Simulation summary

We ran HSE06 on a regular Si-O bond near the SiO2/4H-SiC(11-20) interface (0.2 Å into the 4H-SiC from interface 1, total charge 0, reaction: Si-O + H2O → Si-OH + H-O) (remark: one path at one site in one model; may include a change elsewhere in the stack; the products have a lower arrangement; not checked against measurements) and found that its final-state energy on the reaction path, measured from the unreacted neutral site and isolated H2O is 1.93 eV. We ran r2SCAN+rVV10 on the zinc-blende phase of AlN in which titanium substitutes for 8.33% of the cations and carbon for 8.33% of the anions (σ = 0, single SQS configuration, Al44Ti4C4N44) (remark: not checked against measurements) and found that its ΔE relative to wurtzite is 49.3 meV per formula unit.